G0W0@ωB97X-D3(BJ)//ωB97X-D3(BJ) run on gaseous GaMe(SH), name: methyl(sulfanyl)gallium (remark: not checked against measurements) finished: EB of occupied level 7 (numbered from the HOMO, degenerate levels grouped) = 14.2 eV, EB of occupied level 8 (numbered from the HOMO, degenerate levels grouped) = 14.4 eV, EB of occupied level 9 (numbered from the HOMO, degenerate levels grouped) = 14.6 eV, EB of occupied level 10 (numbered from the HOMO, degenerate levels grouped) = 22.1 eV, EB of occupied level 11 (numbered from the HOMO, degenerate levels grouped) = 22.2 eV, EB of occupied level 12 (numbered from the HOMO, degenerate levels grouped) = 26.2 eV